Calculations on monoclinic manganese ruthenium chloride (MnRuCl$_{6}$) [C2/c] with r2SCAN+rVV10 yield a site magnetic moment (max.) of 4.03 μ_B, a saturation magnetic polarisation J$_{s}$ of 0.19 T and an energetic preference for ferromagnetism over the lowest-lying alternative ordering of 2 meV per magnetic atom.
With r2SCAN+rVV10, we obtain for tetragonal cesium tin bromide (CsSn$_{2}$Br$_{5}$) [I4/mcm] a net magnetic moment μ of 0.00 μ_B/atom.
In the lab, RbCl (NaCl type, Fm-3m) shows a band gap of 8.2 eV. With evGW0 from r2SCAN, we obtain for cubic rubidium chloride (RbCl) [Pm$\bar{3}$m] a minimum direct band gap (evGW0) of 8.75 eV.
With r2SCAN+rVV10, we obtain for trigonal calcium beryllium arsenide (CaBe$_{2}$As$_{2}$) [P$\bar{3}$m1] a ρ of 3.95 g/cm3, a decomposition energy (negative if stable) of -116 meV/atom and a cohesive energy (E$_{coh}$) of 3.99 eV/atom.
Calculations on orthorhombic thallium copper manganese sulfide (TlCuMn$_{3}$S$_{4}$) [Cmme] (transition: Néel) with r2SCAN fit to orders, mean field yield a mean-field T_N from exchange constants fitted to magnetic orderings of 1602 K.
Measurements on B4C (R-3m) find a formation enthalpy of -71.55 kJ/mol (298 K). Calculations on monoclinic B$_{4}$C [Cm] with DFT (r2SCAN) yield a ΔH$_{f}$ of -0.13 eV/atom.
Calculations on rhombohedral cobalt iron gallium oxide (CoFe$_{4}$GaO$_{8}$) [R3m] with r2SCAN+U yield a site magnetic moment (max.) of 4.00 μ_B, a saturation magnetic polarisation J$_{s}$ of 0.62 T and an energetic preference for ferromagnetism over the lowest-lying alternative ordering of -83 meV per magnetic atom.
With DFT (r2SCAN), we obtain for orthorhombic samarium chromium selenide (SmCrSe$_{3}$) [Pnma] a volume of 21.6 Å³ per atom.
With r2SCAN+rVV10, we obtain for tetragonal titanium molybdenum telluride (Ti$_{2}$MoTe$_{2}$) [I4/mmm] a ρ of 7.00 g/cm3, a decomposition energy (negative if stable) of 102 meV/atom, a cohesive energy (E$_{coh}$) of 4.74 eV/atom and a DOS at the Fermi level of 0.53 per eV per atom.
With hybrid DFT (HSE06), we obtain for triclinic magnesium molybdenum sulfide (MgMo$_{2}$S$_{4}$) [P$\bar{1}$] a calculated direct band gap of 1.48 eV.
With DFT (r2SCAN), we obtain for rhombohedral barium platinum silicide (Ba$_{2}$Pt$_{4}$Si) [R3m] a volume of 23.9 Å³ per atom.
Calculations on orthorhombic scandium nickel silicide (Sc$_{2}$NiSi$_{2}$) [Immm] with DFT (r2SCAN) yield a volume of 16.1 Å³ per atom.
Calculations on monoclinic CsGeBr$_{2}$Cl [Cm] with r2SCAN+rVV10 yield a ρ of 3.93 g/cm3, a decomposition energy (negative if stable) of 1 meV/atom and a cohesive energy (E$_{coh}$) of 3.18 eV/atom.
With r2SCAN+U, we obtain for monoclinic K$_{5}$NiSi$_{2}$O$_{8}$ [Cc] a volume of 17.2 Å³ per atom.
With DFT (PBE), we obtain for hexagonal barium beryllium silicide (BaBeSi) [P6$_{3}$/mmc] (compare: mixture) an equilibrium volume V$_{0}$ (GGA-PBE) of 24.15 Å³ per atom and a formation energy ΔE$_{f}$ at the Perdew–Burke–Ernzerhof level of -0.165 eV/atom.
With derived from the RPA on formation and cohesion (on PBEsol's orbitals), we obtain for cubic intermetallic Li$_{3}$Sn [Fm$\bar{3}$m] a random-phase approximation (RPA) formation energy E$_{f}$ normalized per Li atom of -0.55 eV.
With hybrid DFT (HSE06), we obtain for tetragonal cesium silver nickel fluoride (Cs$_{2}$AgNiF$_{6}$) [P4/mmm] a ΔH$_{f}$ of -2.23 eV/atom.
With hybrid DFT (HSE06), we obtain for tetragonal lithium iron gold arsenide (Li$_{2}$FeAuAs$_{2}$) [P$\bar{4}$m2] a calculated E$_{gap}$ of 0.80 eV.
With HSE06 under pressure (with r2SCAN's cells and pressures), we obtain for cubic lithium scandium oxide (Li$_{3}$ScO$_{3}$) [Pm$\bar{3}$m] a HSE06 volume deformation potential of the minimum direct band gap of 1.06 eV.
Calculations on CF [P-3m1] with hybrid DFT (HSE06) yield a calculated direct band gap of 4.69 eV.
With DFT (PBE), we obtain for tetragonal rubidium calcium arsenide (RbCaAs) [P4/nmm] a calculated E$_{gap}$ of 1.29 eV.
With DFT (r2SCAN), we obtain for tetragonal intermetallic BaCd$_{2}$Bi$_{2}$ [I4/mmm] a ρ of 7.89 g/cm3, a decomposition energy (negative if stable) of 30 meV/atom, a cohesive energy (E$_{coh}$) of 2.28 eV/atom and a DOS at the Fermi level of 0.06 per eV per atom.
With r2SCAN+rVV10, we obtain for tetragonal hafnium niobium telluride (HfNbTe) [P4/nmm] a decomposition energy (negative if stable) of 28 meV/atom and a DOS at the Fermi level of 0.72 per eV per atom.
When K2PtCl6 (Fm-3m) is measured, the formation enthalpy is -1229.3 kJ/mol (298 K). Calculations on antifluorite potassium hexachloroplatinate with HSEsol yield a ΔH$_{f}$ of -1.37 eV/atom.